First-principles data

The Ge<sub>S</sub> defect (site 3 of 3) in tantalum palladium sulfide Ta<sub>2</sub>PdS<sub>6</sub> (C2/m, #12) (site fraction 1/18) was studied in r²SCAN+D3(BJ), where its lattice parameter a equals 11.80 Å, its unit-cell parameter b equals 3.241 Å, its lattice parameter c equals 10.08 Å, its ⟨d⟩ from the doped site to its 3 NNs equals 2.558 Å and its relative change in volume per atom equals 0.514 %. Within PBEsol, the Mg<sub>Cd</sub> defect (site 3 of 6) in Cd<sub>6</sub>S<sub>2</sub>Se<sub>3</sub>Te (P3m1, #156) (site fraction 1/24) is found to have a lattice parameter a of 4.277 Å, a lattice parameter c of 21.05 Å, a ⟨d⟩ from the doped site to its 4 NNs of 2.577 Å and a relative change in volume per atom of -0.289 %. Rh substituting for Co (8-fold site) in Co3Ga2Ge2 (Immm) (16.7% Rh) was studied in PBEsol, where its lattice parameter a equals 3.935 Å, its unit-cell parameter b equals 4.063 Å, its lattice parameter c equals 11.67 Å, its ⟨d⟩ from the doped site to its 8 NNs equals 2.498 Å and its relative change in volume per atom equals 3.936 %. the indium gold antimonide InAu<sub>2</sub>Sb (Pmmn, #59) was studied in r2SCAN, where its lattice parameter a equals 4.414 Å, its unit-cell parameter b equals 5.576 Å and its lattice parameter c equals 7.465 Å. The F<sub>O</sub> defect in calcium titanium oxide CaTiO<sub>3</sub> (R-3, #148) (site fraction 1/24) was studied in HSE06, where its lattice parameter a equals 5.297 Å, its lattice parameter c equals 15.05 Å, its average distance from the impurity site to its closest neighbour equals 2.144 Å and its relative change in volume per atom equals 0.974 %. Within r2SCAN, Ga2AlN2P (P3m1) is found to have a lattice parameter a of 3.364 Å and a lattice parameter c of 8.450 Å. ZnIr2Se4 (I41/amd) was studied in r2SCAN, where its lattice parameter a equals 7.431 Å and its lattice parameter c equals 10.51 Å. The W<sub>La</sub> defect (site 1 of 2) in cubic La<sub>2</sub>O<sub>3</sub> (Ia-3, #206) (site fraction 1/16) was studied in r2SCAN, where its lattice parameter a equals 11.28 Å, its ⟨d⟩ from the doped site to its 6 NNs equals 2.200 Å and its relative change in volume per atom equals -2.704 %. The Ge<sub>Sc</sub> defect (site 1 of 2) in yttrium scandium oxide Y<sub>3</sub>ScO<sub>6</sub> (R-3, #148) (site fraction 1/4) was studied in HSE06, where its lattice parameter a equals 9.432 Å, its lattice parameter c equals 10.89 Å, its ⟨d⟩ from the doped site to its 6 NNs equals 2.085 Å and its relative change in volume per atom equals -0.254 %. Within r2SCAN, TaNb5Ru6 (Immm) is found to have a lattice parameter a of 4.333 Å, a unit-cell parameter b of 6.905 Å, a lattice parameter c of 12.65 Å, a calculated density of 10.98 g/cm3, a mean nearest-neighbour distance of 2.657 Å and a smallest interatomic separation of 2.622 Å. Sr2Zn7Al (P-4m2) was studied in r2SCAN, where its lattice parameter a equals 4.345 Å and its lattice parameter c equals 10.65 Å. Within r2SCAN, Hf substituting for Ga in Ga2Se2Te (I41md) (1 in 12) is found to have a lattice parameter a of 7.397 Å, a lattice parameter c of 10.88 Å, a ⟨d⟩ from the doped site to its 4 NNs of 2.584 Å and a relative change in volume per atom of 2.174 %. the chromium carbide Cr<sub>3</sub>C<sub>2</sub> (Cmcm, #63) was studied in r2SCAN, where its lattice parameter a equals 2.808 Å, its unit-cell parameter b equals 9.172 Å, its lattice parameter c equals 6.843 Å, its calculated density equals 6.785 g/cm3, its mean nearest-neighbour distance equals 1.953 Å and its smallest interatomic separation equals 1.933 Å. As measured, Cr3C2 (orthorhombic, Pnma) has a density of 6.68 g/cm³ (X-ray density). Within PBEsol, the Hg<sub>Al</sub> defect in Fe-Co-Al compound Fe<sub>4</sub>CoAl<sub>2</sub> (R-3m, #166) (site fraction 1/8) is found to have a lattice parameter a of 4.015 Å, a lattice parameter c of 17.43 Å, a ⟨d⟩ from the doped site to its 14 NNs of 2.698 Å and a relative change in volume per atom of 3.440 %. Bi substituting for Se in chalcopyrite CuBSe2 (I-42d) (12.5% Bi) was studied in r2SCAN, where its lattice parameter a equals 5.371 Å, its lattice parameter c equals 9.828 Å, its ⟨d⟩ from the doped site to its 2 NNs equals 2.334 Å and its relative change in volume per atom equals 4.803 %. Hf4SeS (P-6m2) was studied in r2SCAN, where its lattice parameter a equals 3.409 Å and its lattice parameter c equals 11.99 Å.